crystal  space group  theory  remark  highest optical phonon frequency at Γ [cm⁻¹]
monoclinic IrO4Y  P2_1/c  DFT (PBEsol)  without LO-TO splitting  710
Ni4GeSi3  Pmn21  DFT (PBEsol)  without LO-TO splitting  407
tetragonal Cl2Cs2I2Sn  I4/mmm  SevenNet-l3i5 (machine-learned potential)  without LO-TO splitting  96
orthorhombic AlCaNi  Pbcm  DFT (PBEsol)  without LO-TO splitting  390